| Compound | Space group | Functional | ρ [g cm⁻³] | Decomposition energy (negative if stable) [meV per atom] | Total DOS at the Fermi energy [per eV per atom] |
|---|---|---|---|---|---|
| LiPrGe | P4/nmm | r²SCAN | 5.47 | 20 | 0.26 |